Simulation summary

Within HSE06 hybrid DFT, monoclinic C<sub>12</sub>H<sub>14</sub>BrNO<sub>2</sub> (No. 4) is found to have a calculated direct gap E<sub>g</sub>^dir of 3.97 eV and a calculated E<sub>g</sub>^SOC of 3.97 eV.
Within r2SCAN meta-GGA, orthorhombic Y-Fe-Ir compound YFeIr (No. 74) is found to have an imaginary part of the dielectric constant due to interband transitions at 3 eV of 16 and an imaginary part of the dielectric constant due to interband transitions at 5 eV of 7.5.
tetragonal GeSe<sub>4</sub>Zn<sub>2</sub> (No. 82) was studied in r2SCAN meta-GGA, where its VBM-referenced center of mass of the occupied Se 4p partial DOS equals -2.43 eV.
Within r2SCAN meta-GGA, cubic Cu<sub>3</sub>Si (tricopper silicide) (No. 223) is found to have a C<sub>abs</sub>/V of a small sphere in water (400–700 nm) of 11 μm²/μm³ and a C<sub>abs</sub>/V of a small sphere in water (700–1350 nm) of 3.9 μm²/μm³.